Calculations on the B_C–H complex near the interface between SiO2 and the polar faces of 4H-SiC (6.4 Å into the 4H-SiC from its (0001) silicon-face interface with SiO2 (interface 1)) with DFT (r2SCAN) (remark: one site in one model; the passivant doesn't stay bonded at the defect; the same calculation in HSE06 missed its lab check) yield a transition level above valence band of 4H-SiC (0/-2) of 2.38 eV.